Rh₂Ni₂AsP in P4mm, #99, Co(As) defect, 1-in-4 replacement
functional: HISS
density of states within about 0.4 eV of the Fermi energy: 0.197 states/eV per atom
spin polarization near the Fermi level: -14.74 %
net spin magnetization integrated over the cell: 4.15 μB
maximum atom-resolved spin moment: 2.697 μB

Ta2Nb10Sn3As in Pmmm
functional: WC
density of states within about 0.4 eV of the Fermi energy: 1.014 states/eV per atom